DFT results

| Crystal | System | Functional | Remark | Result |
|---|---|---|---|---|
| adsorbate-free Ru (0001) facet | C atom (in CH3; bonded to 3 H, and to 3 Ru of the surface) of the adsorbed product of the step OMe* → O* + CH3* (earlier: OMe is adsorbed alone), coverage 0.99 per nm² | r²SCAN+rVV10 | the product may have lower forms | smallest bond length d(C–H) 1.11 Å; C-H bond length (max) 1.12 Å; minimum C–Ru bond distance to the substrate 2.28 Å; longest adsorbate–surface C–Ru bond 2.29 Å; Δz above the uppermost heavy atom of the adsorbate-free surface 1.7 Å |
| CH2C(O)CHC(O)CHO adsorbed on Cu(111) | - | r²SCAN+rVV10//rev-vdW-DF2 | the same calculation in rev-vdW-DF2 missed its lab check; some starts fell apart, so it may be short-lived | formation energy (gas-phase references: CH4, H2O, H2) 7.68 eV |